Simulation summary

monoclinic PuCs<sub>2</sub>Cl<sub>4</sub>F<sub>2</sub> in C2/m, no. 12 by r²SCAN+rVV10 → formation energy per atom -2.76 eV per atom
cubic In<sub>12</sub>PtLa<sub>4</sub> in Im-3m, no. 229 by DFT-r2SCAN → formation energy per atom -0.65 eV per atom
Y3Ag2Sn in Cmmm by DFT-r2SCAN → formation energy per atom -0.47 eV per atom
hexagonal Pt<sub>2</sub>CaSi in P6<sub>2</sub>22, no. 180 by DFT-r2SCAN → formation energy per atom -1.07 eV per atom
orthorhombic Ga<sub>9</sub>Rh<sub>3</sub>Zr<sub>2</sub> in Cmcm, no. 63 by DFT-r2SCAN → formation energy per atom -0.67 eV per atom
orthorhombic MgGdCsTe<sub>3</sub> in Cmcm, no. 63 by r²SCAN+rVV10 → formation energy per atom -1.45 eV per atom
hexagonal ZnCaSi in P6<sub>3</sub>/mmc, no. 194 by DFT-r2SCAN → formation energy per atom -0.51 eV per atom
monoclinic Mn<sub>2</sub>Y<sub>2</sub>B<sub>2</sub>C in C2/m, no. 12 by DFT-r2SCAN → formation energy per atom -0.40 eV per atom
cubic RhRuMgSi in F-43m, no. 216 by DFT-r2SCAN → formation energy per atom -0.63 eV per atom
cubic Al<sub>4</sub>Zn<sub>4</sub>Ba<sub>3</sub> in I-43m, no. 217 by DFT-r2SCAN → formation energy per atom -0.23 eV per atom
orthorhombic In<sub>4</sub>S<sub>3</sub> in Pnnm, no. 58 by r²SCAN+rVV10 → formation energy per atom -0.58 eV per atom
monoclinic V<sub>3</sub>OF<sub>11</sub> in P2<sub>1</sub>, no. 4 by r²SCAN+U+rVV10 → formation energy per atom -2.87 eV per atom
monoclinic InCa<sub>2</sub>NaCl<sub>8</sub> in P2/m, no. 10 by r²SCAN+rVV10 → formation energy per atom -2.22 eV per atom
orthorhombic Al<sub>2</sub>Fe in Cmcm, no. 63 by DFT-r2SCAN → formation energy per atom -0.19 eV per atom [observed: Al2Fe (P-1): formation enthalpy = -81.46 kJ/mol (298 K)]
PrCoC2 in Cc by DFT-r2SCAN → formation energy per atom -0.28 eV per atom
tetragonal Pd<sub>12</sub>Cr<sub>3</sub>Ti in P4/mmm, no. 123 by DFT-r2SCAN → formation energy per atom -0.29 eV per atom